When interstitial N diffusion in Mo (molybdenum) (space group Im-3m, cubic) is calculated with r2SCAN+rVV10 on rescaled r2SCAN geometries (remark: the same calculation in r2SCAN missed its lab check on diffusivities), the migration barrier for 3D diffusion without ZPE correction is 0.85 eV and the ZPE-corrected 3D migration barrier (ZPE from r2SCAN) is 0.83 eV. We ran r2SCAN+rVV10 on rescaled r2SCAN geometries on C migration by the interstitial mechanism in CuAl2 (space group I4/mcm) (remark: not checked against measurements) and found that its migration barrier for 3D diffusion without ZPE correction is 2.14 eV and its ZPE-corrected 3D migration barrier (ZPE from r2SCAN) is 2.12 eV. When interstitial P diffusion in IrAl (space group Pm-3m, cubic) is calculated with r2SCAN (remark: not checked against measurements; the real crystal is probably full of vacancies, unlike this ideal one; the small cell strains the interstitial, raising its energy; the small cell strains the saddle, raising its energy), the migration barrier for 3D diffusion without ZPE correction is 0.63 eV and the ZPE-corrected migration barrier for 3D diffusion is 0.61 eV. When interstitial O diffusion in RuSi (ruthenium monosilicide) (space group Pm-3m, cubic) is calculated with r2SCAN (remark: not checked against measurements; reaching this path from the most stable site may cost more), the migration barrier for 3D diffusion without ZPE correction is 0.57 eV and the ZPE-corrected migration barrier for 3D diffusion is 0.58 eV. When interstitial Cl diffusion in Ni (nickel) (space group Fm-3m, cubic) (spin-polarized, FM order) is calculated with r2SCAN on rescaled RPBE geometries (remark: not checked against measurements; this functional tends to overestimate metals' moments), the migration barrier for 3D diffusion without ZPE correction is 0.33 eV and the energy barrier to diffusion in 3D with zero-point vibrational energy from RPBE is 0.32 eV. When interstitial H diffusion in TiSi2 (titanium disilicide) (space group Cmcm, orthorhombic) is calculated with RPBE on rescaled r2SCAN geometries (remark: not checked against measurements), the migration barrier for 3D diffusion without ZPE correction is 0.74 eV and the ZPE-corrected 3D migration barrier (ZPE from r2SCAN) is 0.71 eV. When interstitial Cl diffusion in ScAl (space group Pm-3m, cubic) is calculated with r2SCAN (remark: not checked against measurements), the migration barrier for 3D diffusion without ZPE correction is 1.43 eV and the ZPE-corrected migration barrier for 3D diffusion is 1.41 eV. We ran RPBE on rescaled r2SCAN geometries on interstitial Cl diffusion in Ru2Al3 (space group I4/mmm, tetragonal) (remark: not checked against measurements; reaching this path from the most stable site may cost more) and found that its migration barrier for 3D diffusion without ZPE correction is 2.48 eV and its ZPE-corrected 3D migration barrier (ZPE from r2SCAN) is 2.47 eV. When interstitial H diffusion in VC (vanadium monocarbide) (space group Fm-3m, cubic) is calculated with r2SCAN (remark: not checked against measurements; run without spin, though r2SCAN would give the crystal moments), the migration barrier for 3D diffusion without ZPE correction is 0.39 eV and the ZPE-corrected migration barrier for 3D diffusion is 0.28 eV. When interstitial H diffusion in Ti2AlC (space group P6_3/mmc, hexagonal) is calculated with r2SCAN+rVV10 on rescaled r2SCAN geometries (remark: not checked against measurements), the migration barrier for 3D diffusion without ZPE correction is 1.99 eV and the ZPE-corrected 3D migration barrier (ZPE from r2SCAN) is 2.04 eV. When interstitial Br diffusion in Ir (iridium) (space group Fm-3m, cubic) is calculated with RPBE on rescaled r2SCAN geometries (remark: not checked against measurements; the small cell strains the interstitial, raising its energy; the small cell strains the saddle, raising its energy), the migration barrier for 3D diffusion without ZPE correction is 1.17 eV and the ZPE-corrected 3D migration barrier (ZPE from r2SCAN) is 1.14 eV. We ran RPBE on rescaled r2SCAN geometries on interstitial N diffusion in RhAl (rhodium aluminide) (space group Pm-3m, cubic) (remark: not checked against measurements) and found that its migration barrier for 3D diffusion without ZPE correction is 0.12 eV and its ZPE-corrected 3D migration barrier (ZPE from r2SCAN) is 0.11 eV. We ran r2SCAN on interstitial N diffusion in TiAl (titanium aluminide) (space group P4/mmm, tetragonal) (remark: not checked against measurements; run without spin, though r2SCAN would give the crystal moments; reaching this path from the most stable site may cost more) and found that its migration barrier for 3D diffusion without ZPE correction is 2.45 eV and its ZPE-corrected migration barrier for 3D diffusion is 2.43 eV. We ran r2SCAN+rVV10 on rescaled r2SCAN geometries on interstitial Cl diffusion in PtAl2 (platinum dialuminide) (space group Fm-3m, cubic) (remark: not checked against measurements; a lower, broken-up form of the interstitial isn't counted; an unconverged hop may be higher; the barrier differs much at the rougher settings that chose the path) and found that its migration barrier for 3D diffusion without ZPE correction is 0.38 eV and its ZPE-corrected 3D migration barrier (ZPE from r2SCAN) is 0.38 eV. We ran PBEsol on rescaled r2SCAN geometries on interstitial H diffusion in Ru (ruthenium metal) (space group P6_3/mmc, hexagonal) (remark: the same calculation in r2SCAN missed its lab check on activation energies) and found that its migration barrier for 3D diffusion without ZPE correction is 0.74 eV and its ZPE-corrected 3D migration barrier (ZPE from r2SCAN) is 0.79 eV. When O migration by the interstitial mechanism in Ta2N (space group P-31m) is calculated with PBEsol on rescaled r2SCAN geometries (remark: not checked against measurements), the migration barrier for 3D diffusion without ZPE correction is 2.17 eV and the ZPE-corrected 3D migration barrier (ZPE from r2SCAN) is 2.18 eV. We ran RPBE on rescaled r2SCAN geometries on interstitial S diffusion in NiSi (nickel monosilicide) (space group Pnma, orthorhombic) (in its equilibrium configuration S kicks out a host Ni atom and occupies its site) (remark: not checked against measurements; the small cell strains the saddle, raising its energy; an unconverged hop may be higher; a lower path may have been missed) and found that its migration barrier for 3D diffusion without ZPE correction is 1.37 eV and its ZPE-corrected 3D migration barrier (ZPE from r2SCAN) is 1.36 eV. When interstitial B diffusion in W (tungsten) (space group Im-3m, cubic) is calculated with r2SCAN+rVV10 on rescaled r2SCAN geometries (remark: the same calculation in r2SCAN missed its lab check on diffusivities), the migration barrier for 3D diffusion without ZPE correction is 1.73 eV and the ZPE-corrected 3D migration barrier (ZPE from r2SCAN) is 1.69 eV. When interstitial H diffusion in Ni3Al (trinickel aluminide) (space group Pm-3m, cubic) is calculated with r2SCAN (remark: not checked against measurements; run without spin, though r2SCAN would give the crystal moments), the migration barrier for 3D diffusion without ZPE correction is 1.15 eV and the ZPE-corrected migration barrier for 3D diffusion is 1.19 eV. When O migration by the interstitial mechanism in TiAlN2 (space group I41/amd) (at rest O takes a site of N and pushes that atom out) is calculated with r2SCAN (remark: not checked against measurements), the migration barrier for 3D diffusion without ZPE correction is 2.58 eV and the ZPE-corrected migration barrier for 3D diffusion is 2.58 eV. When Cl migration by the interstitial mechanism in TaC (space group Fm-3m) (at rest Cl takes a site of C and pushes that atom out) is calculated with r2SCAN (remark: not checked against measurements; the small cell strains the interstitial, raising its energy; the small cell strains the saddle, raising its energy; a lower path may have been missed), the migration barrier for 3D diffusion without ZPE correction is 3.65 eV and the ZPE-corrected migration barrier for 3D diffusion is 3.65 eV. When interstitial H diffusion in NbN (niobium mononitride) (space group P-6m2, hexagonal) is calculated with r2SCAN (remark: not checked against measurements), the migration barrier for 3D diffusion without ZPE correction is 2.23 eV and the ZPE-corrected migration barrier for 3D diffusion is 2.23 eV. We ran PBEsol on rescaled r2SCAN geometries on interstitial N diffusion in OsAl (space group Pm-3m, cubic) (remark: not checked against measurements) and found that its migration barrier for 3D diffusion without ZPE correction is 1.70 eV and its ZPE-corrected 3D migration barrier (ZPE from r2SCAN) is 1.67 eV. We ran PBEsol on rescaled r2SCAN geometries on interstitial C diffusion in RuAl (ruthenium aluminide) (space group Pm-3m, cubic) (remark: not checked against measurements) and found that its migration barrier for 3D diffusion without ZPE correction is 1.71 eV and its ZPE-corrected 3D migration barrier (ZPE from r2SCAN) is 1.67 eV.